{"compound": "Fe₅Sb₄", "space_group": "I4/m, tetragonal", "system": "(110) face, 19.6 Å thick", "method": "DFT (r2SCAN)", "average DOS within approximately ±0.2 eV of the Fermi level [states/eV per atom]": 0.619, "spin polarisation in the vicinity of the Fermi level [%]": -33.46, "maximum site-projected spin moment [μB]": 2.648}
{"compound": "Al₅Co₄Ta", "space_group": "P4/mmm, tetragonal", "system": "(101) face, 5.6 Å thick", "method": "DFT (r2SCAN)", "average DOS within approximately ±0.2 eV of the Fermi level [states/eV per atom]": 0.709}
{"compound": "GeSb₂Te₄", "space_group": "R3m, rhombohedral", "system": "Si_Ge defect, substituted fraction x = 1/4", "method": "MN12-SX", "remark": "doubtful", "calculated maximum gap around the Fermi energy [eV]": 0.371, "calculated energy of the lowest unoccupied state relative to the highest occupied state [eV]": 0.371}
{"compound": "C₃NbTa₂W", "space_group": "R3m, rhombohedral", "method": "DFT (r2SCAN)", "calculated band-gap energy [eV]": 0.00}